crystal	symmetry	case	method	work function [eV]
orthorhombic Ba3Sn5	No. 63	(001) facet, Sn termination above BaSn3	DFT (r2SCAN)	4.02
TaNbC2	R-3m	(10-11) surface, ending in Nb over C	DFT (r2SCAN)	3.43
LaRhSi2	Cmcm	(110) surface, ending in La over Si	DFT (r2SCAN)	2.88
hexagonal YPt2Sn	No. 194	(10-10) facet, a half-occupied layer of Sn termination above YPt2	DFT (r2SCAN)	4.07
DyPd2Sn	Fm-3m	(111) surface, ending in Dy over Pd	DFT (r2SCAN)	2.58
orthorhombic HfMoSi	No. 62	(101) facet, HfSi termination above Hf	DFT (r2SCAN)	3.85
IrAl4Ge	I41/amd	(001) surface, ending in IrGe over 4 Al	DFT (r2SCAN)	4.66
tetragonal BaPdGe3	No. 107	(101) facet, Ge termination above Pd	DFT (r2SCAN)	4.69
hexagonal LaCrGe3	No. 194	(0001) facet, a half-occupied layer of Cr termination above LaGe3 and Cr	DFT (r2SCAN)	3.75
orthorhombic Ba3Pd3In	No. 63	(001) facet, a half-occupied layer of BaPd termination above Ba	DFT (r2SCAN)	2.48
tetragonal Mg4ZrAg	No. 123	(100) facet, a half-occupied layer of Mg2Ag termination above Mg2Zr	DFT (r2SCAN)	3.48
monoclinic FeNi2	No. 12	(001) facet, Fe termination above Ni	DFT (r2SCAN)	3.92
SrPdSn3	I4mm	(112) surface, ending in Sn over SrSn2	DFT (r2SCAN)	3.90
CuNiS2	Cmc21	(010) surface, ending in S over Ni	DFT (r2SCAN)	6.06
hexagonal Ti3S4	No. 176	(10-10) facet, Ti termination above S	DFT (r2SCAN)	3.58
tetragonal LiSrN	No. 131	(001) facet, a half-occupied layer of LiN termination above Sr	DFT (r2SCAN)	2.23
C15 TaV2	-	(111) facet, Ta termination above V	DFT (r2SCAN)	3.93
hexagonal SmOs2	No. 194	(10-11) facet, Os termination above SmOs	DFT (r2SCAN)	3.45
rhombohedral Ti5Si	No. 155	(10-11) facet, Ti termination above Si	DFT (r2SCAN)	3.25
monoclinic Ag2AlF6	No. 14	(011) facet, F termination above AgF, F and AgF2	DFT (r2SCAN)	7.15
LaPt5	P6/mmm	(10-11) surface, ending in Pt over LaPt2	DFT (r2SCAN)	4.39
gamma-Au5Zn8	No. 217	(100) facet, a half-occupied layer of Zn termination above 2 Zn and 4 Au	DFT (r2SCAN)	4.47
ZrTiNi2Cu2Al2	P-4m2	(101) surface, ending in half a plane of Cu over Cu and 2 Al	DFT (r2SCAN)	3.95
orthorhombic Sc4As3Se	No. 65	(110) facet, a half-occupied layer of AsSe termination above 2 Sc	DFT (r2SCAN)	4.85